DFT results

Task: estimate the HSE06 with spin-orbit coupling result for AlSe2H (Pma2, #28).
Answer: spin splitting at the conduction edge in HSE06 11 meV, band gap with spin-orbit coupling in HSE06 3.88 eV, share of the valence edge's spins on one axis in HSE06 100 %, spin splitting at the valence edge in HSE06 34 meV, Rashba coefficient of the valence edge in HSE06 0.37 eV Å and excess of the least direct gap over the band gap with spin-orbit coupling in HSE06 0.16 eV